Simulation summary

| Compound | Symmetry | Theory | Remark | Result |
|---|---|---|---|---|
| ScGeF7 | P21/m, #11 | r2SCAN meta-GGA | - | hole effective mass along the b axis 2.7 m₀; effective mass of holes at 4° to the bc-plane normal 8.9 m₀; effective hole mass along a direction tilted 4° from the c axis 23 m₀ |
| V4MoIr5 | P4/mmm | r2SCAN meta-GGA | - | CIELAB lightness L* 83; a* 0.00; b* value -2; C* 2 |
| GaPtCoTi | F-43m, #216 | r2SCAN meta-GGA | - | volume-specific absorption cross-section σ_abs/V of a small sphere in H₂O (400–700 nm) 7.4 μm²/μm³; volume-specific absorption cross-section σ_abs/V of a small sphere in H₂O (700–1350 nm) 2.6 μm²/μm³ |
| Pd2EuP2 | I4/mmm, #139 | r2SCAN meta-GGA | - | maximum spin moment within an atomic sphere 6.72 μ_B |
| VRuSi | Ima2 | r2SCAN meta-GGA | - | DOS at the Fermi level 0.56 per eV per atom |
| Sn2CdMgRb4 | C2/m, #12 | r2SCAN + SOC | - | hole-band spin splitting 0.00 meV; VB spin-splitting coefficient α 0.00 eV Å; conduction band spin-splitting energy 0.00 meV; spin-splitting parameter α of the conduction band 0.00 eV Å |
| KNaPuCl6 | P-31c | r2SCAN+U | - | shortest Pu–Cl distance 2.61 Å; shortest Na–Cl distance 2.80 Å; shortest K–Cl distance 3.15 Å |
| sternbergite (Fe2AgS3) | Cmce, #64 | HSE06 hybrid DFT | - | theoretical lowest direct bandgap 2.21 eV |
| Mn3Si2Te6 | P-31c, #163 | r2SCAN+rVV10 | - | occupation n_3d per Mn atom 5.4; occupied Mn 3d band center relative to the valence band maximum -3.33 eV; occupation n_3p per Si atom 2.5; occupation n_5s per Te atom 1.8; occupied Te 5s band center relative to the valence band maximum -11.31 eV; occupation n_5p per Te atom 4.6 |
| CrHf2B6 | P6/mmm, #191 | r2SCAN meta-GGA | - | C11 603 GPa; C12 72.3 GPa; C13 100 GPa; C33 431 GPa; C44 213 GPa |
| Ce2YN3 | Immm | r2SCAN meta-GGA | - | interband imaginary permittivity ε″ at 0.5 eV 17; interband imaginary permittivity ε″ at 0.75 eV 10; interband imaginary permittivity ε″ at 1 eV 7.3; interband imaginary permittivity ε″ at 1.25 eV 5.0; interband imaginary permittivity ε″ at 1.5 eV 3.3; interband imaginary permittivity ε″ at 2 eV 5.8 |
| Mn2V3Te8 | C2/m | r2SCAN+rVV10 | - | DOS at the Fermi level 0.46 per eV per atom |
| La2Zn2Si | C2/m | r2SCAN meta-GGA | metallic, and in good metals electrons carry most of the heat | B/G 1.57; longitudinal elastic wave velocity (vl) 3.98 km/s; transverse sound velocity 2.33 km/s; average sound speed v_avg 2.59 km/s; Debye temperature 265 K; lower limit of lattice thermal conductivity 0.57 W/mK |
| La2SbS5Br | Pnma, #62 | r2SCAN meta-GGA | - | mass density 4.77 g/cm³ |
| U2MnTl2Se6 | C2/m, #12 | r2SCAN+rVV10 | - | current spin polarization 100 % |
| Cr3Nb2Si | R-3m, #166 | r2SCAN meta-GGA | - | occupation n_4d per Nb atom 4.2; centroid of the occupied Nb 4d PDOS (EF = 0) -2.28 eV; occupation n_3d per Cr atom 5.2; centroid of the occupied Cr 3d PDOS (EF = 0) -2.08 eV; occupation n_3p per Si atom 2.9; centroid of the occupied Si 3p PDOS (EF = 0) -4.10 eV |
| Au14CuMg | P4/mmm, #123 | r2SCAN meta-GGA | - | volume-specific absorption cross-section σ_abs/V of a small sphere in H₂O (400–700 nm) 31 μm²/μm³; volume-specific absorption cross-section σ_abs/V of a small sphere in H₂O (700–1350 nm) 1.1 μm²/μm³ |
| MnLi4Cl6F | I-4m2, #119 | HSE06 hybrid DFT | - | theoretical lowest direct bandgap 1.54 eV |
| WNi4P16 | C2/c | HSE06 hybrid DFT | - | theoretical energy band gap 0.0 eV |
| Bi2CdBa2 | Cmc21, #36 | r2SCAN+rVV10 | - | ΔE_hull 0.0 meV atom⁻¹; energy of cohesion 3.13 eV atom⁻¹; mass density 6.80 g/cm³; formation energy with SOC -0.943 eV atom⁻¹ |
| Cu5Ni2La4 | P2/m, #10 | r2SCAN meta-GGA | - | reflectance at 450 nm 51 %; reflectance at 550 nm 56 %; reflectance at 633 nm 58 %; reflectance at 650 nm 58 % |
| Rh3PaH | Pm-3m, #221 | r2SCAN meta-GGA | - | average QTAIM charge of Pa 1.66 e; average QTAIM charge of Rh -0.52 e; average QTAIM charge of H -0.11 e |
| Au2PtCa8 | C2/m, #12 | r2SCAN meta-GGA | - | interband imaginary permittivity ε″ at 0.5 eV 66; interband imaginary permittivity ε″ at 0.75 eV 41; interband imaginary permittivity ε″ at 1 eV 27; interband imaginary permittivity ε″ at 1.25 eV 19; interband imaginary permittivity ε″ at 1.5 eV 16; interband imaginary permittivity ε″ at 2 eV 8.3 |
| Mg6CoVO8 | P4/mmm | r2SCAN+U | - | average electron effective mass 13.00 m₀ |
| Co3Cr3B8 | Pmm2, #25 | r2SCAN meta-GGA | - | average QTAIM charge of Cr 1.02 e; average QTAIM charge of Co 0.23 e; average QTAIM charge of B -0.47 e |
| ThOsSi3 | I4mm | r2SCAN meta-GGA | - | DOS at the Fermi level 0.29 per eV per atom |
| V2Ru3Pt | I41/amd | r2SCAN meta-GGA | - | heat of formation -0.2 eV atom⁻¹ |
| LaCa6Sr5 | Immm, #71 | r2SCAN meta-GGA | - | PDOS(EF) of strontium 4d orbitals per eV per atom of Sr 0.81; PDOS(EF) of calcium 3d orbitals per eV per atom of Ca 0.40; PDOS(EF) of lanthanum 5d orbitals per eV per atom of La 1.14; PDOS(EF) of lanthanum 4f orbitals per eV per atom of La 0.051 |
| PdCoO3 | R-3, #148 | r2SCAN+U | - | hole eff. mass (ab plane) 4.9 m₀; m*h,∥c 14 m₀ |
| MoP2O7 | C2, #5 | r2SCAN+U | - | antiferromagnetic transition temperature 8.3 K; magnetic transition temperature from mean-field theory (MFT) 17 K; paramagnetic Curie–Weiss temperature -5.2 K; energy span of the magnon dispersion 5.7 meV; largest spin-wave velocity 2.0 km/s; lowest spin-wave speed c_min 0.80 km/s |
| Pa2CsS5 | Immm, #71 | r2SCAN+rVV10 | - | net magnetization 0.1 μ_B/atom |
| Rh3MgSr4O12 | Im-3m, #229 | r2SCAN meta-GGA | - | average QTAIM charge of Sr 1.65 e; average QTAIM charge of Mg 1.76 e; average QTAIM charge of Rh 1.79 e; average QTAIM charge of O -1.14 e |